Ba$_{2}$SnS$_{4}$ (space group P2$_{1}$/c, no. 14), at a temperature of 300 K; r²SCAN+rVV10; lattice thermal conductivity: 0.56 W/mK; isotopically pure lattice thermal conductivity: 0.56 W/mK; κ$_{lat}$ (grain size 100 nm): 0.51 W/mK; phonon thermal diffusivity: 0.41 mm²/s; volumetric specific heat at constant volume: 1.35 MJ/(m³ K); heat-capacity-weighted anharmonic phonon linewidth as a percentage of frequency: 4.8
Ag$_{2}$FeSnSe$_{4}$ (space group Pmn2$_{1}$, no. 31), at a temperature of 300 K; r²SCAN+rVV10; lattice thermal conductivity: 0.73 W/mK; isotopically pure lattice thermal conductivity: 0.74 W/mK; κ$_{lat}$ (grain size 100 nm): 0.59 W/mK; phonon thermal diffusivity: 0.48 mm²/s; volumetric specific heat at constant volume: 1.54 MJ/(m³ K); heat-capacity-weighted anharmonic phonon linewidth as a percentage of frequency: 5.6
orthorhombic Pr$_{2}$SiO$_{4}$Te, at a temperature of 600 K; r²SCAN; phonon thermal conductivity along the a axis: 1.6 W/mK; lattice thermal conductivity along the b axis: 1.7 W/mK; lattice thermal conductivity κ$_{l}$ in the c direction: 1.2 W/mK
Eu2TiO5 (space group Pnma), at 300 K; r²SCAN; phonon thermal conductivity along the a axis: 4.8 W/mK; lattice thermal conductivity along the b axis: 9.4 W/mK; lattice thermal conductivity κ$_{l}$ in the c direction: 4.0 W/mK
Ba3Sb2 (space group P-3m1), at 300 K; r²SCAN+rVV10; lattice thermal conductivity: 1.2 W/mK; isotopically pure lattice thermal conductivity: 1.2 W/mK; κ$_{lat}$ (grain size 100 nm): 0.87 W/mK; phonon thermal diffusivity: 1.3 mm²/s; volumetric specific heat at constant volume: 0.93 MJ/(m³ K); heat-capacity-weighted anharmonic phonon linewidth as a percentage of frequency: 3.2
CdZnSe2 (space group R3m), at 300 K; r²SCAN+rVV10; lattice thermal conductivity: 5.7 W/mK; isotopically pure lattice thermal conductivity: 5.8 W/mK; κ$_{lat}$ (grain size 100 nm): 3.3 W/mK; phonon thermal diffusivity: 3.6 mm²/s; volumetric specific heat at constant volume: 1.57 MJ/(m³ K); heat-capacity-weighted anharmonic phonon linewidth as a percentage of frequency: 2.0
Tl$_{2}$Nb$_{3}$Br$_{9}$ (space group C2/m, no. 12), at a temperature of 600 K; r²SCAN+rVV10; phonon thermal conductivity along the a axis: 0.29 W/mK; lattice thermal conductivity along the b axis: 0.22 W/mK; lattice thermal conductivity κ$_{l}$ in the c direction: 0.26 W/mK
marcasite iron ditelluride, at a temperature of 600 K; r²SCAN; phonon thermal conductivity along the a axis: 9.5 W/mK; lattice thermal conductivity along the b axis: 8.6 W/mK; lattice thermal conductivity κ$_{l}$ in the c direction: 8.9 W/mK
AgSe$_{3}$I (space group Pmna, no. 53), at a temperature of 300 K; r²SCAN+rVV10; phonon thermal conductivity along the a axis: 0.43 W/mK; lattice thermal conductivity along the b axis: 0.33 W/mK; lattice thermal conductivity κ$_{l}$ in the c direction: 0.61 W/mK
3R-AgRhO$_{2}$, at a temperature of 600 K; r²SCAN; phonon thermal conductivity along the a axis: 30 W/mK; lattice thermal conductivity along the b axis: 30 W/mK; lattice thermal conductivity κ$_{l}$ in the c direction: 16 W/mK
Sr$_{2}$LaPtO$_{6}$ (space group P2$_{1}$/c, no. 14), at a temperature of 300 K; r²SCAN; phonon thermal conductivity along the a axis: 2.2 W/mK; lattice thermal conductivity along the b axis: 2.2 W/mK; lattice thermal conductivity κ$_{l}$ in the c direction: 2.4 W/mK
Ca$_{2}$NbO$_{3}$N (space group Cmc2$_{1}$, no. 36), at a temperature of 600 K; r²SCAN; lattice thermal conductivity: 4.1 W/mK; isotopically pure lattice thermal conductivity: 4.1 W/mK; κ$_{lat}$ (grain size 100 nm): 3.2 W/mK; phonon thermal diffusivity: 1.5 mm²/s; volumetric specific heat at constant volume: 2.73 MJ/(m³ K); heat-capacity-weighted anharmonic phonon linewidth as a percentage of frequency: 4.0